First-principles data

| crystal | symmetry | system | functional | remark | surface energy [J/m²] |
|---|---|---|---|---|---|
| Al4Ta2Zr | I4/mmm | (101) surface plane, 12.6 Å thick | DFT-LDA | doubtful: it includes the strain energy of another functional's geometry | 2.2 |
| PdCeSb | P63/mmc | (11-20) surface plane, 4.6 Å thick | r2SCAN+SOC | doubtful: it includes the strain energy of another functional's geometry | 1.0 |
| CdPb5Se6 | C2/m | (010) surface plane, 6.4 Å thick | DFT (PBEsol) | - | 0.6 |
| Au2InSb | R-3m | (11-20) surface plane, 10.4 Å thick | r2SCAN meta-GGA | - | 0.7 |
| V2Al3 | P4132 | (001) surface, 10.0 Å film | WC | doubtful: it includes the strain energy of another functional's geometry | 1.9 |
| Ba3Ag2Sn2 | C2/m | (010) surface, 7.4 Å film | r2SCAN+SOC | doubtful: it includes the strain energy of another functional's geometry | 0.7 |
| RbO4Br | Pnma | (100) surface, 9.4 Å film | PBEsol+D3(BJ) | doubtful: it includes the strain energy of another functional's geometry | 0.3 |
| InAgAu | I4mm | (110) surface plane, 7.6 Å thick | r2SCAN meta-GGA | - | 0.5 |